crystal	space group	theory	remark	heat of formation [eV atom⁻¹]
GaAl₂N₂P	#8	WC	doubtful: it includes the strain energy of another functional's geometry	-0.8
ordered Al₂Zr₀.₅Ti₀.₅O₅	#38	r2SCAN+D3(BJ)-ATM	-	-3.3
Pb₂Si₃	#166	GGA-PBEsol	-	0.4
ordered CsSr₀.₅Ca₀.₅Cl₃	#225	LDA	doubtful: it includes the strain energy of another functional's geometry	-2.5
Be4ZnCdSe6	P1	GGA-PBEsol	-	-0.7
Al₂PSbO₈	#65	HSE	-	-2.3
ZrPbPtS₆	#156	r2SCAN+rVV10+SOC	-	-0.8
Mg3Y2Hf	P4/mmm	rMS-RPBEl	-	0.0